Computed values

| crystal | symmetry | method | result | measured |
|---|---|---|---|---|
| CsGaSe2 | I-4 | DFT (PBE) | density 4.50 g cm⁻³; signed distance to the hull of all other phases (positive above) 50 meV per atom; energy of cohesion 3.09 eV per atom | - |
| LaCu2O4 | I41/a | DFT (PBEsol) | density 6.62 g cm⁻³; density of states at the Fermi level 0.24 per eV per atom | - |
| BaNiH3 | P63/mmc | DFT (r2SCAN) | density 5.26 g cm⁻³; signed distance to the hull of all other phases (positive above) 46 meV per atom; energy of cohesion 3.16 eV per atom; density of states at the Fermi level 0.30 per eV per atom | - |
| Cu2Cd3Se4 | P-42m | r²SCAN+rVV10 | density 5.50 g cm⁻³; energy of cohesion 2.99 eV per atom | - |
| NaInF4 | P21/c | DFT (r2SCAN) | density 4.12 g cm⁻³; energy of cohesion 4.06 eV per atom | - |
| Cs2SnSe3 | C2/m | r²SCAN+rVV10 | density 4.38 g cm⁻³; signed distance to the hull of all other phases (positive above) -29 meV per atom; energy of cohesion 3.30 eV per atom | - |
| RbAl2F7 | P2/c | DFT (r2SCAN) | density 3.58 g cm⁻³; signed distance to the hull of all other phases (positive above) 4 meV per atom; energy of cohesion 5.14 eV per atom | - |
| cobalt dichloride (CoCl2) | Cm | r²SCAN+rVV10 | density 3.48 g cm⁻³; signed distance to the hull of all other phases (positive above) 46 meV per atom; energy of cohesion 3.57 eV per atom | CoCl2 (CdCl2 type, R-3m): density = 3.356 g/cm³; CoCl2 (R-3m): cohesive energy = 3.42 eV per atom (heats of formation) |
| Ca2Co3Zn6Al8 | R-3m | DFT (r2SCAN) | density 4.97 g cm⁻³; signed distance to the hull of all other phases (positive above) 75 meV per atom; energy of cohesion 3.24 eV per atom; density of states at the Fermi level 0.45 per eV per atom | - |
| BiTe2O5Br | P4/mmm | r²SCAN+rVV10 | density 7.65 g cm⁻³; signed distance to the hull of all other phases (positive above) 132 meV per atom; energy of cohesion 3.63 eV per atom | - |
| La4Co2Cu5Si8 | P-42m | DFT (r2SCAN) | density 6.01 g cm⁻³; signed distance to the hull of all other phases (positive above) 69 meV per atom; energy of cohesion 4.89 eV per atom; density of states at the Fermi level 0.36 per eV per atom | - |
| TlV2NSe2 | P4/mmm | DFT (r2SCAN) | density 6.85 g cm⁻³; signed distance to the hull of all other phases (positive above) 71 meV per atom; energy of cohesion 4.46 eV per atom; density of states at the Fermi level 0.35 per eV per atom | - |
| YCo2B6 | Immm | DFT (PBE) | density 5.66 g cm⁻³; signed distance to the hull of all other phases (positive above) 34 meV per atom; energy of cohesion 6.22 eV per atom; density of states at the Fermi level 0.30 per eV per atom | - |
| Ta2MoB2 | P4/mbm | DFT (PBE) | density 13.01 g cm⁻³; signed distance to the hull of all other phases (positive above) -52 meV per atom; energy of cohesion 7.73 eV per atom; density of states at the Fermi level 0.23 per eV per atom | - |
| strontium hafnium oxide (SrHfO3) | Imma | DFT (r2SCAN) | density 7.62 g cm⁻³; signed distance to the hull of all other phases (positive above) -46 meV per atom; energy of cohesion 6.98 eV per atom | SrHfO3 (orthorhombic perovskite, Pnma): density = 7.6 g/cm³ |
| NdTeI | Pmmn | DFT (PBE) | density 4.66 g cm⁻³; signed distance to the hull of all other phases (positive above) 16 meV per atom | - |